At the PET-MAD-S 1.6 (machine-learned potential) level, the (010) facet of orthorhombic HfZrTiN$_3$ (#44) (4.4-Å-thick slab) shows a surface energy of 1.5 J/m².
According to DFT-PBEsol, the (110) surface of Ti4AgCu (P4/mmm) (6.2 Å film) has a surface energy of 2.1 J/m².
At the DFT-PBEsol level, the (110) facet of chalcopyrite CuInSe$_2$ (#122) (4.2-Å-thick slab) (remark: doubtful: it includes the strain energy of another functional's geometry) shows a surface energy of 0.4 J/m².
At the rSCAN level, the (100) facet of orthorhombic ZrSe$_2$ (#29) (6.7-Å-thick slab) (remark: doubtful: it includes the strain energy of another functional's geometry) shows a surface energy of 0.8 J/m².